Calculated properties

RPBE on r²SCAN+rVV10 geometries run on one Cs atom on free-standing monolayer GaSe with one Se vacancy in the upper face (remark: the same calculation in r2SCAN+rVV10 missed its lab check; may not be converged) finished: energy relative to the free atom (at the transition state for passing through) = 2.77 eV, energy relative to an adatom on the pristine sheet (at the transition state for passing through) = 3.69 eV
r²SCAN+rVV10 run on one Re atom on a substrate-free 1T-SnS2 single layer with an isolated S vacancy in the upper atomic plane of S (remark: this method missed its lab check) finished: energy relative to the free atom (at the transition state for passing through) = -4.09 eV, energy relative to bulk Re (at the transition state for passing through) = 3.87 eV, energy relative to an adatom on the pristine sheet (at the transition state for passing through) = 0.63 eV
RPBE on r²SCAN+rVV10 geometries run on single Ta atom on freestanding 1H-phase MoSe2 monolayer with both Se atoms removed from each of two neighbouring columns (remark: the same calculation in r2SCAN+rVV10 missed its lab check) finished: energy relative to the free atom (at the transition state for passing through) = -5.73 eV, energy relative to an adatom on the pristine sheet (at the transition state for passing through) = -4.03 eV
HSE06+rVV10 on r²SCAN+rVV10 geometries run on one Pb atom on substrate-free monolayer 1H-MoTe2 with an isolated O_Te point defect in the top Te sublayer (remark: the same calculation in r2SCAN+rVV10 missed its lab check; the saddle is unconfirmed) finished: energy relative to the free atom (at the transition state for passing through) = 1.36 eV, energy relative to an adatom on the pristine sheet (at the transition state for passing through) = 2.55 eV
RPBE-D3(0) on r²SCAN+rVV10 geometries run on one H atom on free-standing single-layer 1H-WS2 with an opposite-face S divacancy of minimal separation (remark: r2SCAN+rVV10 missed the one such barrier measured; partly strain, at r2SCAN+rVV10's lattice constant) finished: energy relative to the free atom (at the transition state for passing through) = -1.78 eV, energy relative to ½ H2 (at the transition state for passing through) = 0.50 eV, energy relative to an adatom on the pristine sheet (at the transition state for passing through) = -1.32 eV
r²SCAN+rVV10 run on one Hf atom on substrate-free monolayer 1H-WSe2 with an isolated O_Se point defect in the top Se sublayer (remark: this method missed its lab check; the top is a crossing of two electronic states; the highest hop lies on one face, not in the crossing) finished: energy relative to the free atom (at the transition state for passing through) = -1.48 eV, energy relative to bulk Hf (at the transition state for passing through) = 5.20 eV, energy relative to an adatom on the pristine sheet (at the transition state for passing through) = 0.29 eV
HSE06-D3(BJ) on r²SCAN+rVV10 geometries run on one B atom on free-standing single-layer 1H-MoS2 bearing one top-face O-for-S substitution (remark: r2SCAN+rVV10 missed the one such barrier measured; bonds of the sheet break open; partly strain, at r2SCAN+rVV10's lattice constant) finished: energy relative to the free atom (at the transition state for passing through) = -2.15 eV, energy relative to an adatom on the pristine sheet (at the transition state for passing through) = 0.81 eV
rev-vdW-DF2 on r²SCAN+rVV10 geometries run on one Se atom on free-standing monolayer h-BN with a 21.8° tilt boundary of pentagons and heptagons, with N-N bonds, the relaxed defect's two sides differ, and one is called the upper (remark: r2SCAN+rVV10 missed the one such barrier measured; bonds of the sheet break open; partly strain, at r2SCAN+rVV10's lattice constant) finished: energy relative to the free atom (at the transition state for passing through) = 2.25 eV, energy relative to an adatom on the pristine sheet (at the transition state for passing through) = 2.92 eV